Calculated properties

Si(100)-(2×1) passivated with one H per dimer atom (two per dimer), etch step (*Si)SiI3 + I(g) → *Si• + SiI4(g) (I• breaking the last Si-Si back bond; once the site has reacted with 2 HI), 1.18 nm² cell
functional: HSE06-D3(BJ)//r²SCAN+rVV10
remark: not checked against measurements; other bonds change too; without the halogen atom's spin-orbit coupling
reactant adsorption energy before reaction (negative means binding): -0.63 eV
net reaction energy including product desorption, relative to the separated reactants: -0.52 eV

low-cristobalite SiO₂(101) with 4.9 single silanol groups per square nanometre, reaction O-H* + NiCp2 → O-Ni(C5H5)* + CpH (first ligand exchange), 1.63 nm² cell
functional: rev-vdW-DF2//r²SCAN+rVV10
remark: not checked against measurements
reactant adsorption energy (negative if bound): -0.57 eV
overall reaction energy, from separated reactants to separated products: 0.58 eV
overall reaction energy at the best site found, separated reactants to separated products: 0.38 eV